- InGeTe3 (P21/m, No. 11): r2SCAN+rVV10 calculated Eg^SOC 0.00 eV
- Ba2InTeSe5 (Cmc21, No. 36): HSE06 calculated Eg^SOC 0.00 eV
- Sc2WB6 (P6/mmm): r²SCAN calculated Eg^SOC 0.00 eV
- BaCuSb (P63/mmc, No. 194): r2SCAN+rVV10 calculated Eg^SOC 0.00 eV
- Ca3Pt8Sb (R3m, No. 160): r²SCAN calculated Eg^SOC 0.00 eV
- Ca3Sn2N2 (P21/m, No. 11): HSE06 calculated Eg^SOC 0.00 eV
- MgTiPdPt (F-43m, No. 216): r²SCAN calculated Eg^SOC 0.00 eV
- Ti2TaVC4 (P2/m, No. 10): r²SCAN calculated Eg^SOC 0.00 eV
- CaNiAu (Imma, No. 74): r²SCAN calculated Eg^SOC 0.00 eV
- LaPd2SnP (P4/nmm, No. 129): HSE06 calculated Eg^SOC 0.00 eV
- CsPdNpTe3 (P21/m, No. 11): r2SCAN+rVV10 calculated Eg^SOC 0.00 eV
- Sr2GaSbP (P21/m, No. 11): HSE06 calculated Eg^SOC 0.00 eV